## (100) FeRuSiTi surface [F-43m], non-spin-polarized
r2SCAN meta-GGA results
surface energy: 3.21 J/m²

## cation-ordered orthorhombic zinc titanium nitride
r2SCAN meta-GGA results
calculated least direct gap: 3.06 eV

## CuHfTe3Tl [Pnma]
r2SCAN+rVV10 results
bulk modulus: 35 GPa

## Cu4Mo5O17 [P-1]
r2SCAN, of the electrons alone, at long wavelengths results
birefringence: 0.361
refractive index: 2.982

## BBe2Sc [Cmcm]
r2SCAN meta-GGA results
formation energy: -0.35 eV per atom

## (110) Ag2Cl4Hg surface [Cmmm]
r2SCAN+rVV10 results
remark: may be polar
surface energy: 0.56 J/m²

## ZrS2 [P-3m1]
MPB, on r2SCAN with the gap of HSE06 results
least pitch of two waveguides at 1550 nm: 1158 nm

## (310) Be4Co3Fe surface [Im-3m]
r2SCAN meta-GGA results
surface energy: 2.44 J/m²